gaseous Ti(CH2tBu)Cl3⁻, doublet, anion of: trichloro(neopentyl)titanium by ωB97X-D3(BJ) => Ti-C distance (center to ligand) 2.100 Å, shortest Ti-Cl distance (center to ligand) 2.301 Å, longest Ti-Cl distance (center to ligand) 2.310 Å, smallest C-Ti-Cl angle 104 degrees, largest C-Ti-Cl angle 110 degrees, smallest Cl-Ti-Cl angle 107 degrees
intermediate of the gas-phase protolysis Ti(CH3)2Cp2 + HI → Ti(CH3)Cp2I + CH4, spin multiplicity 1, reacting bonds limited to the existing Ti-C and the new H-C by ωB97X-D3(BJ) => Ti-C distance (bond that the reaction breaks) 2.53 Å, Ti-C Mayer bond order (bond that the reaction breaks) 0.43, H-I distance (bond that the reaction breaks) 2.69 Å, H-I Mayer bond order (bond that the reaction breaks) 0.15, Ti-I distance (bond that the reaction forms) 4.13 Å, Ti-I Mayer bond order (bond that the reaction forms) 0.21
pre-reaction complex of the gas-phase protolysis Ti(CH3)Cl3 + (CH3)2NNH2 → Ti(CH3N(CH3)NH)Cl3 + CH4, singlet by ωB97X-D3(BJ) => Ti-C distance (bond that the reaction breaks) 2.04 Å, Ti-C Mayer bond order (bond that the reaction breaks) 1.19, H-N distance (bond that the reaction breaks) 1.02 Å, H-N Mayer bond order (bond that the reaction breaks) 0.97, Ti-N distance (bond that the reaction forms) 2.38 Å, Ti-N Mayer bond order (bond that the reaction forms) 0.34
the transition state of the gas-phase ligand exchange Ti(CH3)Cl3 + SiH3N(CH3)2 → Ti(N(CH3)2)Cl3 + SiH3CH3, singlet path by ωB97X-D3(BJ) => Ti-C distance (breaking bond) 2.37 Å, Ti-C Mayer bond order (breaking bond) 0.48, Si-N distance (breaking bond) 1.90 Å, Si-N Mayer bond order (breaking bond) 0.68, Ti-N distance (forming bond) 2.12 Å, Ti-N Mayer bond order (forming bond) 0.54
transition state for the gas-phase silylation reaction Ti(CH$_3$)Cl$_3$ + SiH$_2$Cl$_2$ → Ti(SiHCl$_2$)Cl$_3$ + CH$_4$, singlet PES by ωB97X-D3(BJ) => Ti-C distance (breaking bond) 2.21 Å, Ti-C Mayer bond order (breaking bond) 0.80, H-Si distance (breaking bond) 1.75 Å, H-Si Mayer bond order (breaking bond) 0.35, Ti-Si distance (forming bond) 2.70 Å, Ti-Si Mayer bond order (forming bond) 0.52
transition state of the gas-phase protolysis Ti(N(CH3)2)3Cp + N2H4 → Ti(N(CH3)2)3(NH2NH) + CpH, singlet PES by ωB97X-D3(BJ) => Ti-C distance (breaking bond) 3.70 Å, Ti-C Mayer bond order (breaking bond) 0.10, H-N distance (breaking bond) 1.31 Å, H-N Mayer bond order (breaking bond) 0.36, Ti-N distance (forming bond) 2.06 Å, Ti-N Mayer bond order (forming bond) 1.05